Computed values

| Formula | Space group | Theory | Volume [Å³/atom] |
|---|---|---|---|
| RuRh2CoAl4 | #12 | r²SCAN | 13 |